Relaxed structures from a DFT study of these cases:
- C on O's site with added H near the interface of amorphous HfO2 on amorphous In3GaZn2O8
- C on O's site near the interface of amorphous HfO2 on amorphous In3GaZn2O8

They can include metastable forms and reference structures, such as a clean host or a free molecule. Learned potentials proposed many of the starting structures, and made any amorphous part.

A periodic cell (CGa10Hf40In30O159Zn20, charge -1, net moment 1 μB), relaxed in r2SCAN:
260
Lattice="11 0 0 0 11 0 0 0 26.6804" pbc="T T T"
In 1.65 9.26 0.23
O 4.299 5.71 0.311
O 4.985 0.04 0.524
Ga 0.789 4.082 0.745
O 3.403 8.255 0.681
In 9.575 1.822 0.923
O 10.47 5.397 0.914
Zn 5.005 1.905 1.085
O 0.357 7.786 1.105
O 6.955 5.304 1.429
Zn 6.864 7.399 1.448
O 7.39 9.658 1.449
O 8.811 7.34 1.568
In 9.557 9.394 1.766
O 0.518 2.607 1.903
In 4.797 9.49 1.915
O 0.635 10.218 1.875
In 1.815 0.957 2
O 1.89 5.039 1.998
In 3.607 6.494 2.082
Zn 7.162 0.422 2.23
In 8.836 5.263 2.332
O 3.506 2.168 2.411
Ga 0.677 6.453 2.391
O 9.177 0.415 2.467
O 6.372 2.275 2.508
Zn 5.89 4.123 2.468
O 9.084 3.198 2.759
O 5.319 7.604 2.757
O 3.066 10.404 2.907
Zn 2.975 3.799 3.318
O 2.066 7.343 3.262
O 4.549 5.014 3.464
O 5.733 10.697 3.495
O 10.459 5.918 3.663
In 1.474 9.245 3.683
Zn 4.2 0.846 3.798
O 10.204 9.084 3.867
Zn 7.697 2.42 3.976
In 10.931 3.388 3.979
O 0.633 1.269 4.231
O 7.834 5.605 4.235
In 9.884 0.12 4.505
In 5.711 6.562 4.672
In 9.186 7.37 4.672
O 1.8 3.913 4.818
O 7.224 8.084 4.844
O 7.949 0.686 4.947
In 6.578 9.939 5.281
O 3.435 1.346 5.439
O 9.738 3.633 5.646
O 7.005 3.076 5.694
O 3.776 6.88 5.664
O 1.793 9.269 5.733
Ga 8.031 4.637 5.856
In 1.476 1.218 6.203
In 2.56 5.237 6.256
O 4.674 9.7 6.281
O 6.264 5.492 6.38
O 10.615 0.057 6.501
O 9.859 7.952 6.542
Ga 3.297 8.445 6.502
Ga 4.18 0.402 6.852
Zn 5.458 3.575 6.895
In 7.564 1.402 7.001
Zn 0.283 9.185 6.968
O 7.401 10.313 7.16
O 5.488 1.551 7.383
O 8.78 5.343 7.417
O 3.786 4.219 7.536
O 0.964 5.521 7.497
In 10.496 3.982 7.685
O 2.656 0.323 7.851
O 0.797 2.28 7.912
Ga 9.111 7.075 7.938
O 9.003 2.321 8.133
Zn 6.397 6 8.212
O 2.794 8.083 8.24
In 10.273 0.576 8.552
O 7.503 7.553 8.746
O 6.334 4.021 8.838
O 0.462 9.768 8.844
Zn 1.438 6.715 8.998
In 6.948 9.68 9.058
Zn 2.109 1.956 9.325
O 10.37 7.02 9.284
Zn 5.328 1.267 9.397
In 2.593 9.803 9.484
O 7.19 0.983 9.59
In 4.297 4.455 9.593
O 4.817 10.349 9.57
O 9.026 9.982 9.713
O 9.989 4.255 9.803
O 5.277 6.393 9.844
O 3.958 2.439 9.892
In 7.956 3.262 9.903
O 2.64 5.664 10.265
Ga 10.487 8.787 10.263
O 10.383 1.204 10.499
O 2.279 0.466 10.713
O 1.291 8.019 10.687
Ga 9.777 5.924 10.798
In 7.011 7.085 11.032
O 1.66 3.013 11.136
In 3.777 7.207 11.098
O 6.514 9.076 11.075
In 8.438 0.443 11.218
O 7.987 5.274 11.195
O 9.151 7.676 11.363
In 10.621 3.066 11.523
O 3.454 9.145 11.634
Ga 5.059 10.124 11.557
Zn 0.72 0.373 11.784
In 3.504 1.929 11.939
C 8.409 2.489 12.096
O 4.066 4.087 12.103
O 10.803 9.696 12.082
O 5.379 0.883 12.194
In 2.032 4.801 12.159
O 10.877 5.282 12.182
O 5.384 6.809 12.556
In 1.398 8.391 12.774
Zn 8.115 4.263 12.945
O 7.911 10.477 12.988
O 10.928 1.563 13.088
O 2.612 6.627 13.214
In 9.178 8.786 13.17
Ga 4.993 5.139 13.258
O 2.615 1.021 13.605
O 5.159 9.854 13.667
O 6.43 4.196 13.826
O 10.781 7.541 13.898
Zn 9.162 1.751 13.967
O 1.218 3.965 13.986
Zn 5.89 8.089 14.028
Hf 6.382 0.409 14.138
O 7.721 7.667 14.052
Hf 0.023 5.618 14.404
Zn 3.385 10.413 14.387
O 9.139 4.846 14.476
O 2.253 8.81 14.723
Hf 1.094 1.934 14.757
O 4.341 5.329 15.009
O 5.246 1.964 15.088
O 8.133 0.68 15.203
Hf 3.191 7.023 15.341
O 0.676 0.087 15.531
O 10.272 2.574 15.49
Zn 8.3 6.7 15.544
O 4.934 8.016 15.733
Hf 5.836 3.929 15.771
O 1.539 5.969 15.86
O 2.479 2.37 16.23
O 6.006 10.768 16.161
O 10.053 6.017 16.334
O 7.497 2.876 16.409
O 7.003 5.451 16.43
O 3.294 10.654 16.396
Hf 9.23 3.986 16.463
Hf 1.426 9.764 16.69
Hf 4.406 1.245 16.817
O 7.678 7.959 17.053
Hf 7.893 0.932 17.178
O 2.598 7.823 17.338
Hf 5.883 8.993 17.278
O 4.652 3.47 17.367
O 10.896 8.315 17.351
O 0.177 4.096 17.57
O 9.58 10.692 17.6
Hf 0.668 6.42 17.668
Hf 2.07 3.305 17.913
O 6.016 1.32 18.25
O 9.276 2.065 18.256
O 8.669 4.667 18.282
Hf 9.117 8.829 18.295
Hf 7.098 6.044 18.382
O 5.353 7.339 18.426
O 7.328 10.084 18.496
O 1.436 10.62 18.532
O 3.422 1.862 18.678
O 2.226 5.196 18.723
O 4.678 9.815 18.784
O 0.924 2.103 19.068
Hf 10.538 0.536 19.244
Hf 3.549 8.083 19.209
Hf 5.247 2.991 19.417
Hf 10.11 3.656 19.428
O 6.109 4.758 19.43
O 10.709 5.858 19.517
O 8.389 7.21 19.486
O 1.489 7.719 19.759
O 10.162 9.444 19.908
Hf 6.273 0.003 20.128
Hf 2.646 0.571 20.082
O 6.833 2.253 20.49
Hf 1.552 5.772 20.633
O 3.709 6.643 20.622
O 9.928 1.932 20.71
O 4.594 1.065 20.755
O 8.783 4.454 20.779
O 2.991 9.598 20.766
O 0.769 0.126 21.005
O 0.572 3.978 21.01
O 4.319 3.711 21.113
O 8 10.87 21.059
Hf 9.309 6.347 21.152
Hf 0.732 9.053 21.23
O 2.351 1.928 21.642
O 5.848 9.607 21.663
Hf 7.47 3.444 21.939
O 0.116 6.97 21.896
Hf 0.404 2.125 22.056
O 8.012 7.615 22.069
Hf 4.427 5.527 22.183
O 6.436 5.173 22.386
O 2.301 5.667 22.51
Hf 7.958 9.575 22.527
Hf 4.042 9.209 22.632
Hf 4.127 2.192 22.652
O 10.097 9.387 22.725
O 2 8.579 22.841
O 8.892 5.422 23.083
O 4.017 0.127 23.164
O 6.161 2.33 23.21
O 4.831 7.35 23.248
O 8.809 2.655 23.278
O 4.047 4.091 23.599
O 0.586 0.657 23.695
O 0.388 3.235 23.788
Hf 7.26 6.598 23.791
Hf 1.351 6.888 23.804
O 8.5 10.92 24.173
O 7.2 8.62 24.289
Hf 9.685 4.222 24.535
O 3.186 1.943 24.604
Hf 10.404 10.23 24.578
Hf 7.47 1.716 24.68
O 3.817 9.217 24.822
O 6.064 0.201 24.916
O 10.937 5.906 24.908
O 5.762 5.806 25.005
O 2.796 6.305 25.031
O 0.531 8.512 25.199
Hf 4.061 0.171 25.273
Hf 1.104 1.887 25.265
O 8.025 3.504 25.518
O 8.396 6.229 25.489
Hf 3.809 4.278 25.57
Hf 4.479 7.364 25.569
Hf 7.23 9.87 26.04
O 10.747 0.559 26.132
O 10.563 3.126 26.189
O 9.236 9.141 26.17
O 5.272 3.132 26.321
O 2.111 3.516 26.285
Zn 6.726 4.684 26.305
Hf 10.005 7.116 26.324
O 2.305 0.316 26.483
O 7.877 0.946 26.623
O 5.969 8.306 26.612

A periodic cell (CGa10Hf40In30O159Zn20, charge +3, net moment 1 μB), relaxed in r2SCAN:
260
Lattice="11 0 0 0 11 0 0 0 26.6804" pbc="T T T"
In 1.723 9.239 0.248
O 4.356 5.731 0.333
O 5.064 10.986 0.505
Ga 0.839 4.065 0.723
O 3.469 8.25 0.738
In 9.627 1.813 0.906
O 10.515 5.383 0.89
Zn 5.052 1.849 1.049
O 0.406 7.775 1.127
O 6.998 5.288 1.418
Zn 6.913 7.382 1.406
O 7.407 9.64 1.48
O 8.857 7.335 1.639
In 9.631 9.384 1.756
O 0.593 2.601 1.904
O 0.715 10.199 1.909
In 1.892 0.939 1.95
O 1.951 5.04 1.964
In 4.867 9.495 1.957
In 3.656 6.505 2.104
Zn 7.206 0.393 2.275
In 8.883 5.236 2.296
O 9.238 0.395 2.425
O 3.575 2.143 2.424
Zn 5.873 4.108 2.396
Ga 0.74 6.437 2.392
O 6.408 2.26 2.455
O 9.165 3.19 2.756
O 5.394 7.597 2.763
O 3.13 10.395 2.947
Zn 3.014 3.789 3.26
O 2.113 7.298 3.344
O 4.597 5.016 3.491
O 10.519 5.859 3.64
O 5.771 10.684 3.575
In 1.561 9.225 3.713
Zn 4.233 0.848 3.83
Zn 7.725 2.455 3.861
In 0.011 3.41 3.948
O 10.292 9.097 3.891
O 7.91 5.625 4.232
O 0.68 1.304 4.271
In 9.956 0.145 4.436
In 5.798 6.568 4.624
In 9.24 7.375 4.556
O 7.997 0.677 4.818
O 1.866 3.955 4.787
O 7.296 8.071 4.949
In 6.65 9.927 5.343
O 3.453 1.272 5.502
O 7.068 3.138 5.574
O 9.84 3.711 5.668
Ga 8.131 4.649 5.825
O 3.908 6.96 5.769
O 1.865 9.334 5.827
In 2.664 5.3 6.133
In 1.51 1.064 6.218
O 6.354 5.5 6.367
O 10.577 0.08 6.513
O 10.02 7.764 6.452
O 4.812 9.69 6.481
Ga 3.373 8.506 6.602
In 7.672 1.443 6.747
Zn 5.497 3.606 6.783
Ga 4.264 0.409 6.914
Zn 0.19 9.217 6.878
O 7.609 10.39 7.196
O 5.625 1.551 7.25
O 3.832 4.251 7.465
O 1.11 5.587 7.466
In 10.746 4.009 7.575
O 8.796 5.211 7.568
O 0.805 2.212 7.908
Ga 9.251 7.003 7.879
O 2.768 0.296 7.965
Zn 6.324 6.362 7.993
O 8.923 2.299 8.091
O 2.989 8.146 8.429
In 10.226 0.67 8.616
O 7.676 7.608 8.595
O 6.263 3.662 8.753
O 0.33 9.798 8.801
Zn 1.525 6.752 8.976
In 7.204 9.611 9.076
Zn 5.685 1.759 9.233
Zn 2.171 2.006 9.266
In 8.19 3.883 9.325
O 10.482 7.082 9.273
In 4.307 4.463 9.52
In 2.347 9.88 9.551
O 10.217 4.341 9.737
O 5.56 6.195 9.729
O 3.993 2.432 9.833
O 5.859 10.998 9.837
O 9.039 10.17 9.959
O 2.825 5.905 10.249
Ga 10.436 8.849 10.284
O 9.987 1.629 10.455
In 4.173 7.529 10.559
O 2.06 0.59 10.688
Ga 9.932 5.98 10.773
O 1.213 8.221 10.795
O 6.221 8.705 10.835
O 7.119 2.527 11.002
O 1.775 3.155 11.048
O 8.176 5.168 11.161
O 3.654 9.399 11.214
In 7.082 6.918 11.326
O 9.174 7.678 11.345
Ga 5.321 10.27 11.519
In 10.807 3.147 11.577
In 9.123 0.389 11.846
In 3.544 1.955 11.871
C 7.817 2.36 11.951
O 4.106 4.057 12.046
In 2.169 4.938 12.052
O 10.964 5.299 12.148
Zn 1.01 0.3 12.225
O 10.674 9.826 12.21
O 5.336 0.957 12.408
O 5.186 6.757 12.456
In 1.285 8.301 12.853
O 10.702 1.556 13.024
Zn 8.185 4.142 12.986
O 7.795 10.307 12.994
Ga 5.013 5.085 13.224
In 9.076 8.644 13.249
O 2.492 0.903 13.463
O 2.175 6.447 13.485
O 5.167 9.781 13.581
O 6.477 4.181 13.793
O 7.585 7.306 13.785
O 1.196 3.824 13.87
O 10.658 7.521 13.966
Zn 5.782 7.984 13.955
Hf 6.304 0.375 14.234
Zn 3.396 10.336 14.316
O 9.358 4.512 14.395
Hf 0.132 5.58 14.412
O 2.304 8.724 14.634
Hf 1.086 1.994 14.68
O 4.304 5.269 14.94
O 5.179 1.945 15.1
O 8.037 0.509 15.332
O 0.599 10.816 15.29
Hf 3.118 6.925 15.389
Zn 9.867 0.382 15.543
Zn 8.235 6.639 15.514
O 4.886 7.937 15.66
O 10.431 2.301 15.755
Hf 5.78 3.897 15.769
O 1.532 5.764 15.966
O 5.808 10.746 16.147
O 2.405 2.345 16.168
O 10.004 5.945 16.222
O 3.129 10.697 16.247
O 7.46 2.835 16.375
Hf 9.273 3.853 16.439
O 6.895 5.468 16.382
Hf 1.447 9.655 16.728
Hf 4.285 1.221 16.828
O 7.662 8.008 16.893
Hf 5.797 8.923 17.18
Hf 7.693 0.968 17.317
O 4.59 3.438 17.323
O 2.499 7.831 17.259
O 10.803 8.286 17.357
O 9.482 10.711 17.511
O 0.093 4.088 17.593
Hf 0.608 6.4 17.71
Hf 1.992 3.317 17.874
O 8.613 4.646 18.183
O 5.883 1.285 18.279
O 9.167 2.055 18.261
Hf 7.054 6.004 18.35
Hf 9.022 8.81 18.276
O 5.333 7.385 18.421
O 1.282 10.662 18.443
O 4.484 9.884 18.506
O 7.227 10.052 18.485
O 3.319 1.88 18.645
O 2.155 5.151 18.734
O 0.858 2.125 19.087
Hf 10.454 0.565 19.218
O 5.969 4.801 19.34
Hf 5.192 3 19.444
Hf 10.022 3.669 19.446
O 8.35 7.21 19.424
Hf 3.625 8.137 19.413
O 10.655 5.852 19.503
O 1.484 7.696 19.712
O 9.999 9.523 19.915
Hf 5.876 10.694 20.028
Hf 2.477 0.67 20.082
O 6.793 2.412 20.469
O 4.489 1.029 20.701
O 9.798 1.929 20.692
O 8.67 4.511 20.709
Hf 1.514 5.757 20.656
O 3.619 6.553 20.659
O 2.694 9.699 20.718
O 5.056 9.022 20.894
O 0.611 0.176 20.977
O 0.454 3.977 21.035
O 4.266 3.682 21.138
Hf 9.271 6.35 21.139
Hf 0.682 9.062 21.17
O 7.303 10.645 21.371
O 2.274 1.915 21.702
O 0.086 6.975 21.856
Hf 7.461 3.453 21.967
Hf 0.289 2.124 22.082
O 7.993 7.61 22.06
Hf 4.393 5.482 22.236
O 6.406 5.182 22.382
O 2.246 5.621 22.542
Hf 4.13 2.135 22.648
Hf 3.881 9.122 22.597
Hf 8.18 9.52 22.658
O 1.936 8.557 22.803
O 10.199 9.39 22.757
O 4.188 0.016 23.1
O 8.869 5.383 23.071
O 6.174 2.336 23.231
O 8.889 2.607 23.244
O 4.782 7.361 23.27
O 4.025 4.034 23.627
O 0.595 0.652 23.705
O 0.432 3.232 23.804
Hf 7.26 6.575 23.798
Hf 1.35 6.857 23.831
O 8.611 10.908 24.238
O 7.269 8.631 24.263
O 3.202 1.81 24.544
Hf 9.722 4.19 24.519
Hf 7.517 1.689 24.66
Hf 10.5 10.229 24.667
O 6.126 0.171 24.909
O 10.927 5.894 24.892
O 3.718 9.182 24.855
O 5.752 5.785 24.986
O 2.797 6.292 25.062
Hf 4.122 0.102 25.249
O 0.573 8.483 25.233
Hf 1.173 1.875 25.251
O 8.047 3.493 25.472
O 8.398 6.256 25.502
Hf 3.858 4.307 25.597
Hf 4.486 7.37 25.59
Hf 7.275 9.882 26.074
O 10.846 0.539 26.182
O 10.602 3.11 26.184
O 9.282 9.13 26.216
O 5.294 3.142 26.348
O 2.175 3.482 26.275
Zn 6.768 4.676 26.284
Hf 10.037 7.093 26.339
O 2.387 0.298 26.508
O 7.923 0.945 26.619
O 6.034 8.281 26.561

A periodic cell (CGa10Hf40In30O159Zn20, net moment 2 μB), relaxed in r2SCAN:
260
Lattice="11 0 0 0 11 0 0 0 26.6804" pbc="T T T"
In 1.656 9.265 0.22
O 4.317 5.721 0.311
O 4.984 0.055 0.527
Ga 0.8 4.091 0.739
O 3.413 8.272 0.686
In 9.584 1.83 0.908
O 10.48 5.406 0.906
Zn 5.003 1.916 1.085
O 0.37 7.795 1.105
O 6.967 5.324 1.425
Zn 6.877 7.413 1.434
O 7.389 9.667 1.45
O 8.823 7.358 1.578
In 9.566 9.411 1.75
O 0.547 2.613 1.907
In 4.803 9.516 1.921
O 0.648 10.229 1.872
In 1.844 0.96 1.974
O 1.905 5.065 1.973
In 3.609 6.522 2.069
Zn 7.16 0.436 2.212
In 8.851 5.272 2.317
O 3.525 2.168 2.438
Zn 5.88 4.147 2.445
Ga 0.688 6.464 2.389
O 9.186 0.427 2.453
O 6.393 2.303 2.468
O 9.113 3.209 2.737
O 5.327 7.629 2.747
O 3.073 10.418 2.931
Zn 2.981 3.823 3.28
O 2.071 7.351 3.283
O 4.551 5.044 3.456
O 5.728 10.726 3.508
O 10.467 5.935 3.653
In 1.475 9.256 3.677
Zn 4.179 0.853 3.852
Zn 7.708 2.455 3.916
O 10.215 9.103 3.865
In 10.959 3.377 3.964
O 7.85 5.637 4.222
O 0.656 1.268 4.265
In 9.895 0.138 4.48
In 5.708 6.605 4.635
In 9.182 7.392 4.621
O 1.804 3.974 4.769
O 7.949 0.703 4.893
O 7.23 8.116 4.859
In 6.573 9.963 5.284
O 3.471 1.324 5.532
O 6.976 3.123 5.624
O 9.738 3.661 5.611
O 3.777 6.953 5.669
Ga 8.032 4.663 5.833
O 1.776 9.367 5.75
In 1.499 1.055 6.229
In 2.549 5.3 6.185
O 6.269 5.545 6.33
O 4.708 9.721 6.361
O 10.562 0.029 6.507
O 9.853 7.877 6.528
Ga 3.283 8.513 6.508
Zn 5.43 3.616 6.845
In 7.579 1.456 6.863
Ga 4.244 0.426 6.973
Zn 0.218 9.169 6.961
O 7.399 10.389 7.184
O 5.552 1.61 7.451
O 3.755 4.266 7.475
O 8.758 5.232 7.484
O 0.961 5.527 7.465
In 10.568 3.945 7.613
O 2.685 0.271 7.917
O 0.792 2.209 7.909
Ga 9.104 6.988 7.912
O 9.011 2.321 8.023
Zn 6.22 6.111 8.131
O 2.751 8.109 8.234
In 10.215 0.599 8.562
O 6.235 4.148 8.736
O 7.495 7.51 8.703
O 0.372 9.776 8.858
Zn 1.426 6.718 8.972
In 6.921 9.565 9.01
Zn 2.088 1.95 9.342
O 10.364 7.021 9.267
Zn 5.452 1.392 9.474
In 4.229 4.471 9.539
In 2.527 9.775 9.523
O 5.01 10.473 9.549
In 7.999 3.532 9.587
O 8.905 10.067 9.712
O 10.021 4.228 9.797
O 5.213 6.44 9.819
O 3.932 2.453 9.882
O 7.262 1.615 9.98
O 2.59 5.661 10.249
Ga 10.42 8.799 10.254
O 10.278 1.244 10.537
O 2.246 0.458 10.717
O 1.27 8.049 10.694
Ga 9.8 5.92 10.773
In 6.961 7.025 11.015
O 7.985 5.209 11.123
In 3.725 7.189 11.138
O 6.528 9.026 11.068
O 1.596 2.981 11.154
In 8.405 0.489 11.277
O 9.101 7.645 11.319
O 3.498 9.174 11.516
Ga 5.11 10.127 11.538
In 10.565 3.064 11.636
Zn 0.677 0.361 11.754
In 3.506 1.915 11.935
O 10.726 9.686 12.043
O 4.027 4.074 12.099
In 2.003 4.777 12.142
O 5.384 0.872 12.205
O 10.862 5.305 12.176
O 5.364 6.772 12.542
C 8.534 2.424 12.561
In 1.335 8.383 12.785
Zn 8.084 4.324 12.921
O 7.893 10.457 12.985
O 10.968 1.474 13.135
In 9.118 8.744 13.143
O 2.596 6.626 13.174
Ga 4.954 5.112 13.263
O 2.663 1.023 13.628
O 5.167 9.834 13.654
O 6.416 4.186 13.796
O 10.732 7.538 13.893
O 1.178 3.942 13.967
O 7.696 7.568 14.006
Zn 5.879 8.06 14.016
Hf 6.374 0.388 14.178
Zn 9.321 1.44 14.205
Hf 0.006 5.61 14.407
Zn 3.397 10.391 14.4
O 9.152 4.78 14.464
O 2.248 8.795 14.69
Hf 1.157 1.924 14.776
O 4.328 5.311 15.013
O 5.245 1.945 15.083
O 8.137 0.455 15.3
Hf 3.184 7.017 15.344
O 0.674 0.074 15.526
O 10.33 2.515 15.565
Zn 8.292 6.688 15.556
O 4.93 8.001 15.719
Hf 5.851 3.896 15.76
O 1.525 5.961 15.84
O 2.509 2.385 16.247
O 5.928 10.749 16.167
O 10.041 5.987 16.318
O 7.519 2.804 16.351
O 7.017 5.408 16.422
O 3.261 10.65 16.403
Hf 9.232 3.942 16.46
Hf 1.409 9.76 16.711
Hf 4.407 1.228 16.828
O 7.681 7.944 17.037
Hf 7.896 0.895 17.243
O 2.594 7.812 17.32
O 10.888 8.287 17.348
Hf 5.882 8.967 17.277
O 4.709 3.443 17.371
O 0.175 4.09 17.58
O 9.601 10.672 17.64
Hf 0.664 6.397 17.668
Hf 2.054 3.291 17.939
O 6.017 1.294 18.265
O 9.262 2.045 18.284
O 8.663 4.634 18.27
Hf 9.12 8.803 18.303
Hf 7.093 6.013 18.382
O 5.347 7.309 18.404
O 7.328 10.065 18.48
O 1.429 10.604 18.547
O 3.422 1.855 18.684
O 2.23 5.185 18.716
O 4.689 9.789 18.788
O 0.912 2.083 19.08
Hf 3.549 8.065 19.208
Hf 10.528 0.515 19.286
Hf 5.254 2.974 19.429
Hf 10.105 3.645 19.439
O 6.119 4.743 19.453
O 10.707 5.852 19.513
O 8.377 7.186 19.477
O 1.499 7.705 19.748
O 10.168 9.401 19.921
Hf 2.646 0.562 20.093
Hf 6.268 10.982 20.134
O 6.839 2.236 20.497
Hf 1.558 5.765 20.636
O 3.716 6.631 20.617
O 9.927 1.932 20.734
O 4.597 1.056 20.756
O 8.782 4.455 20.777
O 2.996 9.587 20.764
O 0.769 0.112 21.019
O 0.58 3.974 21.003
O 8.021 10.845 21.022
O 4.322 3.704 21.117
Hf 9.313 6.347 21.153
Hf 0.743 9.036 21.233
O 2.356 1.922 21.642
O 5.859 9.61 21.671
Hf 7.472 3.441 21.939
O 0.128 6.963 21.892
Hf 0.412 2.125 22.067
O 8.018 7.617 22.061
Hf 4.437 5.522 22.186
O 6.446 5.172 22.389
O 2.31 5.662 22.51
Hf 7.975 9.576 22.52
Hf 4.046 9.207 22.637
Hf 4.132 2.19 22.657
O 10.107 9.383 22.728
O 2.01 8.572 22.844
O 8.906 5.431 23.082
O 4.024 0.125 23.163
O 6.166 2.329 23.213
O 4.837 7.351 23.248
O 8.81 2.665 23.284
O 4.056 4.091 23.602
O 0.595 0.661 23.697
O 0.395 3.241 23.791
Hf 7.272 6.602 23.789
Hf 1.362 6.883 23.807
O 8.509 10.928 24.164
O 7.219 8.623 24.283
Hf 9.69 4.229 24.538
O 3.192 1.941 24.602
Hf 10.41 10.234 24.576
Hf 7.476 1.721 24.683
O 3.818 9.218 24.824
O 6.071 0.201 24.917
O 10.948 5.907 24.91
O 5.775 5.812 25.002
O 2.806 6.304 25.035
O 0.537 8.513 25.197
Hf 4.07 0.172 25.271
Hf 1.115 1.892 25.265
O 8.04 3.503 25.532
O 8.41 6.231 25.488
Hf 3.818 4.287 25.572
Hf 4.492 7.368 25.565
Hf 7.24 9.873 26.032
O 10.758 0.564 26.132
O 10.579 3.132 26.191
O 9.246 9.149 26.171
O 5.281 3.143 26.322
O 2.127 3.512 26.291
Zn 6.737 4.691 26.304
Hf 10.019 7.121 26.321
O 2.315 0.323 26.486
O 7.886 0.943 26.62
O 5.98 8.313 26.602
